Simulation summary

a-HfO$_2$ (OH coverage 6.7 nm⁻²) after Ru(dmbd)(CO)$_3$(g) → Ru(dmbd)(CO)$_2$(ads) + CO(g), reaction Ru(dmbd)(CO)2* + H2 → Ru(dmbd)(CO)(H2)* + CO, supercell area of 1.19 nm²
functional: r2SCAN+rVV10
remark: not checked against measurements; one patch of a glass that a learned potential made; the precursor's own reaction is doubtful
energy cost of desorbing the volatile by-product: 0.27 eV

a-Al$_2$O$_3$ slab with 7.2 surface OH per nm², reaction O-H* + GaCl3 → O-GaCl2* + HCl at a full inhibitor layer of aniline (bound by aniline + OH* → C6H6N* + H2O; 4.5 per nm²), supercell area of 1.11 nm²
functional: optB88-vdW//r2SCAN+rVV10
remark: not checked against measurements; one patch of a glass that a learned potential made; the slab has a lower form; the top may be a constrained point on the way into the layer
transition-state level, with the zero of energy at the separated reactants: 0.93 eV
shift of the transition-state energy by the inhibitor, inhibited less uninhibited surface, each at its best site: 1.73 eV

β-Si3N4(0001) with 6.0 OH and 6.0 NH per nm², carrying the product of O-H* + Ru(acac)2(CO)2 → O-Ru(acac)(CO)2* + Hacac, H2 adsorbed, supercell area of 1.50 nm²
functional: r2SCAN+rVV10
remark: not checked against measurements; the precursor's own reaction is doubtful; the slab has a lower form
molecular adsorption energy (negative if bound): -0.39 eV

bare W(110), reaction Al(iBu)3 → C12H26Al* + H* (by C-H scission; Al(iBu)3 = triisobutylaluminium) at a full inhibitor layer of (dimethylamino)trimethylsilane (bound by SiMe3(NMe2) → SiC5H14N* + ½ H2; 2.0 per nm²), 1.48 nm² cell, gas at 10 Pa
functional: transition-state theory on rev-vdW-DF2//r2SCAN+rVV10
remark: not checked against measurements; assumes that the H is carried off; the inhibitors move aside, over an unknown barrier; with estimated vibrations
log10 of net reaction events per site per second at 150 °C, disregarding competing reactions: -12.7
log10 of net reaction events per site per second at 250 °C, disregarding competing reactions: -11.0
log10 of net reaction events per site per second at 350 °C, disregarding competing reactions: -9.8

hydroxylated rutile SnO$_2$(110), with 4.7 terminal OH and 4.7 bridging OH per nm², reaction Mo(CO)6 → Mo(CO)5* + CO, supercell area of 1.29 nm²
functional: r2SCAN+rVV10
remark: sensitive to the slab's thickness
product-state length of the newly formed Mo–O bond: 2.31 Å

GaN(0001) surface terminated by OH on three quarters of the top Ga and by H$_2$O on the remaining quarter, inhibitor layer of butanethiol (bound by BuSH + OH* → C4H9S* + H2O), supercell area of 1.05 nm²
functional: optB88-vdW//r2SCAN+rVV10
remark: r2SCAN+rVV10 missed its lab check on layers' densities and losses; the slab has a lower form; this layer may not form
reaction energy per molecule for raising the grafting density from 0 to 1 nm⁻²: -0.33 eV

AlN(0001), with NH2 on three in four of the top Al atoms and NH3 on the rest, carrying the product of RuCpEt(CO)2 → Ru(C5H5)Et(CO)* + CO, H2 adsorbed, 1.00 nm² cell
functional: HSE06-D3(BJ)//r2SCAN+rVV10
remark: not checked against measurements; the polar slab has an unscreened field; the precursor's own reaction is doubtful
molecular adsorption energy (negative if bound): -0.10 eV

clean (110) facet of Mo, reaction MoCl5 → MoCl4* + Cl* at a full inhibitor layer of pinacolborane (bound by HBpin → BC6H12O2* + ½ H2; 2.6 per nm²), 1.54 nm² surface unit cell, gas-phase pressure of 10 Pa
functional: transition-state theory on rev-vdW-DF2//r2SCAN+rVV10
remark: not checked against measurements; each molecule is taken to wait as the bound ion; from a constrained structure, not a true saddle; the top may be a constrained point on the way into the layer; with estimated vibrations
log10 of the reactive uptake coefficient at 400 °C: -5.6